DFT results

InAl3P4 (P-43m, #215), In-site Pt, atomically ordered alloy / HSE06 hybrid DFT (remark: spin-orbit coupling matters here, and is left out; less sure for a partly filled d or f shell; the host's gap may be too narrow) / (0/+1) defect level above the top of the valence band 0.55 eV / (0/+1) defect level below the bottom of the conduction band 1.85 eV / (−1/0) defect level above the top of the valence band 1.35 eV / (−1/0) defect level below the bottom of the conduction band 1.05 eV / (−2/−1) defect level above the top of the valence band 1.86 eV / (−2/−1) defect level below the bottom of the conduction band 0.54 eV
polar orthorhombic (Pca21) HfO2 with Sc on 6.25% of the cation sites and compensating vacancies on 1.56% of the O sites, (001) film at 0% biaxial strain, one quasi-random Hf30Sc2O63 cell, lowest unconstrained path found for polarization reversal in 32 formula units / r2SCAN meta-GGA (remark: not checked against measurements; the path passes a structure below both polar states) / switching barrier E_b 32.6 meV per formula unit
gaseous MoO(SiH2ClO)(acac)2Cl, acac: acetylacetonate / ωB97X-V / dipole moment μ 4.24 D
Pt (Fm-3m, #225), Pd substituting for Pt at the unstable stacking fault for 1/6[11-2] slip on (111) / r2SCAN meta-GGA / Bader charge on Pd at the site closest to the fault plane 0.16 e / nearest-neighbor distance of Pd on the site nearest the fault plane 2.786 Å / Bader charge on Pd in the bulk-like region far from the fault 0.17 e / shortest interatomic distance to Pd at a site far from the fault 2.784 Å / relaxation volume far from the fault -0.5 Å^3
amorphous 1:1:2 indium-gallium-zinc oxide, O atom (neighbours In at 2.05 Å (which has 6 O), In at 2.08 Å (6 O), In at 2.15 Å (6 O), Zn at 2.49 Å (5 O)), defect-free quenched configuration #5, spectral broadening 1 eV, measured ZnO peak used as the energy calibration standard / r2SCAN with half a core hole (remark: not checked against measurements; a learned potential made the glass) / O K-edge XANES peak height (absolute cross section, peak 1 of 3) 0.97 Mb / O K-edge XAS peak cross-section (peak 2 of 3) 1.11 Mb / O K-edge XANES intensity at the top of peak 3 of 3 (as a cross section) 0.84 Mb
reaction Ni(tmeda)Cl2* → NiCl2* + tmeda* on Ni(111), tmeda: tetramethylethylenediamine / harmonic transition-state theory on rev-vdW-DF2 (remark: this method missed its lab check on barriers; the barrier may be far too high, as the path may not begin at the reactant's lowest pose; it probably has a faster way to split; only an estimate, as no saddle converged) / log10 k_fwd (s⁻¹) at 200 °C 10.7 / log10 k_fwd (s⁻¹) at 300 °C 11.2 / log10 k_fwd (s⁻¹) at 400 °C 11.5 / log10 of the reverse reaction rate per site in s⁻¹ at unit coverages and 300 °C 7.2 / log10 of the fraction of gas-phase collisions with the surface that lead to reaction at 300 °C 0.0
Mo3Si (Pm-3n, #223), vacancy-assisted Al migration, substitutional on the Mo site, paired with V_Mo / r2SCAN meta-GGA (remark: not checked against measurements; an upper bound; activation energies built on it missed their lab check) / 3D migration barrier 2.46 eV / E_saddle,max (solute hops) − E_min (solute–vacancy pair) 1.51 eV
α-cristobalite SiO2(101) with 4.9 single silanols per nm², reaction O-In(acac)2* + H2O → O-In(OH)(acac)* + Hacac (co-reactant's ligand exchange; following O-H* + In(acac)3 → O-In(acac)2* + Hacac; the grafted In is bonded to one O and one OH of the surface), 1.63 nm² cell / r2SCAN+rVV10 (remark: this method missed its lab check on barriers; a higher saddle may lie on the way; a lower path may exist) / E_act (adsorbed reactants → TS) 1.05 eV / energy of the transition state with respect to the infinitely separated reactants 0.10 eV / reverse energy barrier from the product state before desorption 0.02 eV
HfZrO4 (Pc, #7), Hf-site Co, polar orthorhombic phase, Hf and Zr in alternate (001) planes, charge -3, spin 1, about C1 symmetry, nucleus: O with 2 Zr at 1.97 to 2.04 Å, 1 Co at 2.02 Å and 1 Hf at 2.88 Å, 2.02 Å from the atom with the most spin / HSE06 hybrid DFT / principal component of A(¹⁷O) with the smallest absolute value -8.76 MHz / ¹⁷O A-tensor eigenvalue of intermediate magnitude -9.35 MHz / ¹⁷O principal hyperfine coupling constant (largest in magnitude) -15.6 MHz / core-polarisation term of the isotropic ¹⁷O HFCC 1.09 MHz
4H-SiC (P63mc), K on C's site, 4H polytype, hexagonal (h) C site, charge +1, 2 unpaired electrons / r2SCAN meta-GGA / K displacement from the ideal lattice site 0.02 Å
β-Si3N4, Si-site As, orientationally averaged, -3 charge state, As displaced on relaxation into an interstitial–vacancy-like pair, without phonon–carrier scattering / r2SCAN + T-matrix and Boltzmann transport (remark: this method missed its lab check on dopants that give free carriers; the defect's scattering is probably a little low; this method makes the pure crystal's conductivity far too high; a defect's relative effect may be much too large) / critical defect concentration for a 10% drop in κ_L at 300 K 2.3e+18 per cm³ / critical defect concentration for a 50% drop in κ_L at 300 K 3e+19 per cm³
wurtzite-type AlN with magnesium substituted on 8.33% and tin on 8.33% of the cation sites, σ = 0, Al40Mg4Sn4N48 SQS (one configuration), homogeneous P reversal, wurtzite → h-BN-like → inverted wurtzite / DFT (PBEsol) (remark: the same calculation in r2SCAN+rVV10 missed its lab check; real films switch at far lower fields) / intrinsic coercive field from the maximum slope of the switching path, forward 24.0 MV/cm / intrinsic coercive field from the maximum slope of the switching path, backward 23.5 MV/cm
pre-reactive complex in the gas-phase reaction of GaF3 with CH3CH(CH3)OH forming Ga(CH3CH(CH3)O)F2 and HF, total electron spin 0 / ωB97X-D3(BJ) / entropy difference ΔS vs. free reactants (298 K, 1 bar) -161.1 J/(mol K) / Hirshfeld charge of the first reactant fragment -0.33 e
(La, Ga) co-substituted perovskite CaTiO3 (1 La on Ca sites and 1 Ga on Ti sites per 8 formula units), one quasirandom arrangement, vanishing stress tensor, sp. gr. P1, pseudocubic directions labeled so that a ≤ b ≤ c / DFT-LDA (remark: not checked against measurements; the perovskite cell's tilts and polarity may come from its cation order) / mean bridging-anion bond angle between neighbouring octahedra 153.9 deg / maximum lattice angle deviation from 90° 1.0 deg
fluorinated m-HfO2(-111) slab with 18.3 F atoms per nm² of surface, surface F atom (bonded to 2 Hf; 0.3 Å below the adsorbate-free surface's top heavy atom; one of 3 alike) beside intact adsorbed Ta(NMe2)5, adsorbed at a surface density of 0.76 × 10¹⁴ per cm² / HSE06 ΔSCF on r2SCAN+rVV10 geometries (remark: its lab check passed, but had no case like this; the surface is metastable, as it has a lower form; a bond of the surface opens) / F 1s binding energy (referenced to the vacuum level of the adsorbate-free surface, calibrated to one measured line) 692.45 eV
HfF4(100) slab, reaction Hf* + 4 F* + N2H4(g) → Hf vacancy + HfF4(N2H4)(g) at a top Hf atom (originally bonded to 6 F), surface unit cell of 1.52 nm² / r2SCAN+rVV10 (remark: not checked against measurements) / overall reaction energy per atom removed 2.48 eV
AlN(10-10) (clean surface), C atom (bonded to O and 2 C) of intact adsorbed hexafluoroacetylacetone (enol), adsorbed at a surface density of 1.08 × 10¹⁴ per cm² / r2SCAN ΔSCF on r2SCAN+rVV10 geometries (remark: its lab check passed, but had no case like this; at best metastable, as a reacted form is lower; less sure, as electrons probably drifted into a level that the hole pulls down) / C 1s binding energy (referenced to the vacuum level of the adsorbate-free surface, calibrated to one measured line) 291.81 eV
ScF3(100) at its fivefold site, reaction Sc* + 3 F* + 3 CH3COOH(g) → Sc vacancy + Sc(CH3COO)3(g) + 3 HF(g) at a top Sc atom (originally bonded to 5 F), surface unit cell of 1.62 nm² / RPBE//r2SCAN+rVV10 (remark: r2SCAN+rVV10 missed its lab check on which materials etch; includes a rearrangement of the surface; the vacancy's form may be peculiar to r2SCAN+rVV10) / overall reaction energy per atom removed 4.71 eV
dissociation of adsorbed (CH3)2NNH2 to adsorbed N(CH3)2 and NH2 on the Ir(111) surface with PF3 preadsorbed at a coverage of 2.9 nm⁻², 1.03 nm² surface supercell / rev-vdW-DF2 (remark: this method missed its lab check on clean surfaces' barriers; any barrier to entering the layer is left out) / apparent activation barrier, referenced to the gas-phase reactant -1.73 eV
initially bare Au(100), after adsorbing 8.9 H per nm², 1.34 nm² cell / r2SCAN+rVV10 (remark: this method missed its lab check on level shifts) / φ 5.19 eV / work-function difference, modified minus unmodified surface 0.06 eV
amorphous In-Ga-Zn oxide (In:Ga:Zn = 3:2:1), O atom (bonded to 2 In and 2 Ga; 2.43 Å from the defect) at an O vacancy holding two H (charge +2; as one H on metal and a hydroxyl; the missing O was bonded to 2 In and 2 Ga; nearest metals Ga at 1.7 Å, In at 2.3 Å, In at 2.4 Å, Ga at 2.6 Å and In at 3.5 Å) / LAK on r2SCAN geometries (remark: such values missed their lab check; a learned potential made the glass) / ¹⁷O quadrupolar coupling constant C_Q -2.05 MHz
amorphous oxide of In and Zn in the atomic ratio 1:5, O atom (bonded to 2 In and 2 Zn at 2.00 to 2.26 Å), quenched structure 4, no defects / LAK on r2SCAN geometries (remark: such values missed their lab check; a learned potential made the glass) / ¹⁷O quadrupolar coupling constant C_Q -2.57 MHz
adsorbate-free Rh(111) surface, ordered monolayer of the carboxylic acid C12H24O2 (R-COOH → RCOO* + ½ H2, R = undecyl), 4.6 molecules/nm², 2 per cell / rev-vdW-DF2 (remark: this kind of calculation missed its lab check; such changes were mostly too negative) / work function change upon coating -1.55 eV
amorphous oxide of In and Ga in the atomic ratio 3:1, nearest metal to an H on metal at an O vacancy holding two H (charge +2) / HSE06 ΔSCF on r2SCAN geometries (remark: not checked against measurements; a learned potential made the glass; some sites include a lasting rearrangement of the glass) / 1σ width of the Ga 2p core-level shift (CLS) distribution for the 5 sites where that species is Ga 0.29 eV